DFT-r2SCAN predicts that As_S (site 3 of 3) in Cu2HgSnS4 (Pmn21, no. 31) (12.5% As substitution) has an a-axis lattice constant of 7.925 Å, a lattice parameter b of 6.740 Å, a lattice parameter c of 6.487 Å, an average distance from the dopant site to its 4 nearest neighbors of 2.448 Å and a ΔV_atom/V_atom of 1.515 %. MACE-MPA-0 (machine-learned potential) predicts that Sn substituting for As (site 1 of 2) in In3Ga3P4As2 (P1) (1 in 6) has a ΔE_sub of 1.32 eV. DFT-r2SCAN predicts that TiAl2 (Cmmm) has a density of states within about 0.4 eV of the Fermi energy of 0.438 states/eV per atom. DFT-r2SCAN gives a substitutional Al impurity at the Bi site in anti-ThCr2Si2-type La2BiO2 (sublattice concentration 1/5) an a-axis lattice constant of 4.072 Å, a lattice parameter c of 14.27 Å, an average distance from the dopant site to its 20 nearest neighbors of 3.923 Å and a ΔV_atom/V_atom of -0.020 %. PET-OMat-S (machine-learned potential) predicts that Ag2AlGaSSe3 (P1, no. 1) has a cell volume per atom of 24.5 Å³ per atom. DFT-HSE06 gives Pt8Sn (I4/mmm) a computed electronic band gap of 0.00 eV. rVV10 predicts that Zr2TaSe6 (C2/m, no. 12) has a density of states within about 0.2 eV of the Fermi energy of 0.360 states/eV per atom. MACE-MPA-0 (machine-learned potential) predicts that Nb8W2Mo (C2/m, no. 12) has a formation enthalpy of -0.04 eV per atom. DFT-PBEsol predicts that Ti3MoCu2 (110) (P4/mmm, no. 123) (6.7-Å-thick slab) has a computed electronic band gap of 0.00 eV. DFT-r2SCAN gives Sb_Cd in cadmium silicon phosphide chalcopyrite (substitution level 1/8) an a-axis lattice constant of 5.796 Å, a lattice parameter c of 10.24 Å, an average distance from the dopant site to its 4 nearest neighbors of 2.686 Å and a ΔV_atom/V_atom of 1.234 %. HISS predicts that CsVCl6 (110) (F-43m, no. 216) (14.2-Å-thick slab) has an E_vac − E_VBM of 8.56 eV. vdW-DF2 predicts that neutral V_Pt (site 1 of 2) in ZrTa2Pt2Se10 (P3m1, no. 156) (45 atoms per supercell) has a density of states within about 0.4 eV of the Fermi energy of 0.389 states/eV per atom. DFT-HSE06 predicts that neutral In_Al (next to 4 P) in In5Al2N2P5 (Imm2, no. 44) (28 atoms per supercell) has a computed largest Eg near the Fermi energy of 0.545 eV and a computed E_LUMO − E_HOMO of 0.545 eV. DFT-HSE06 gives neutral V_O (site 3 of 3) in BaPtAs2O8 (C2/m, no. 12) (36 atoms per supercell) a computed largest Eg near the Fermi energy of 2.775 eV and a computed E_LUMO − E_HOMO of 2.775 eV. DFT-PBEsol predicts that MnAuZn6 (P4/mmm, no. 123) (remark: doubtful) has a spin polarization P close to the Fermi level of -22.28 %. DFT-PBEsol gives Cs2AgF4 (I4/mmm, no. 139) a density of states within about 0.2 eV of the Fermi energy of 0.445 states/eV per atom. DFT-HSE06 gives the (11-20) surface of CaSb (R3m) (9.7 Å film) an E_vac − E_VBM of 4.04 eV. MS-B86bl predicts that a sheet of SnTaVS6 (Cm) (1 layer) (remark: doubtful: it includes the strain energy of another functional's geometry) has a formation enthalpy of -0.70 eV per atom. mBEEF gives Ni2CuAl (100) (I4/mmm, no. 139) (7.4-Å-thick slab) an E_vac − EF of 4.74 eV. DFT-PBEsol predicts that a (101)-cut slab of Rh5Al (roughly 11 Å in thickness, a {331} face of the cubic parent, outermost rhodium substituted with iridium) has an E_vac − EF of 4.95 eV. PBEsol+SOC predicts that rubidium nickel tribromide (10-10) (P63/mmc, no. 194) (6.3-Å-thick slab) (remark: not the ground state) has a CBM depth below vacuum of 4.19 eV. optB86b-vdW predicts that Hf2ZrS3Se3 (P31m, no. 157) has a directional harmonic mean hole mass ⟨1/mh*⟩⁻¹ of 0.293 mₑ. r2SCAN+SOC predicts that HfCuGe2 (101) (P4/nmm, no. 129) (10.4-Å-thick slab) has a density of states within about 0.2 eV of the Fermi energy of 0.464 states/eV per atom. DFT-r2SCAN gives Os substituting for Ru in Sc4RuAg (P4/mmm) (1 in 4) a ΔE_sub of 0.21 eV.